* Br3 Cs2 K1 [#164]: r2SCAN+rVV10 electric field gradient (EFG) Vzz at cesium nuclei -3.20 ×10²¹ V/m², asymmetry parameter of the electric field gradient at Cs 0.00, magnitude of CQ(Cs) 0.266 MHz, highest NQR transition frequency for Cs 0.057 MHz, electric field gradient (EFG) Vzz at potassium nuclei 0.79 ×10²¹ V/m², asymmetry parameter of the electric field gradient at K 0.00
* La2 Mg1 Pt4 Si3 [#115]: DFT-r2SCAN Si 3p PDOS per atom integrated over occupied states 2.9, centre of gravity of the occupied Si 3p states with respect to the Fermi energy -3.77 eV
* Y2AuIn3 [Pmm2]: DFT-r2SCAN net magnetization 0.06 μ_B/atom
* C17H18N2O [#4]: r2SCAN+rVV10 C 2p PDOS per atom integrated over occupied states 2.8, centre of gravity of the occupied C 2p states with respect to the top of the valence band -4.58 eV, H 1s PDOS per atom integrated over occupied states 0.7, centre of gravity of the occupied H 1s states with respect to the top of the valence band -5.55 eV, O 2p PDOS per atom integrated over occupied states 4.7, centre of gravity of the occupied O 2p states with respect to the top of the valence band -3.09 eV
* Ba1 K8 Se6 [#121]: r2SCAN+rVV10 E_form -1.37 eV per atom
* K3P [P63/mmc]: r2SCAN+rVV10 E above hull 0.0 meV atom⁻¹, atomisation energy per atom 1.94 eV per atom, calculated density 1.80 g/cm3
* HfPtGa [P-62c]: DFT-r2SCAN interband ε2 at 3 eV 15, interband ε2 at 5 eV 12
* C20H20I3N4O2Re [#2]: r2SCAN+rVV10 N 2p PDOS per atom integrated over occupied states 3.5, centre of gravity of the occupied N 2p states with respect to the top of the valence band -6.11 eV, H 1s PDOS per atom integrated over occupied states 0.7, centre of gravity of the occupied H 1s states with respect to the top of the valence band -6.76 eV, Re 5d PDOS per atom integrated over occupied states 4.6, centre of gravity of the occupied Re 5d states with respect to the top of the valence band -3.58 eV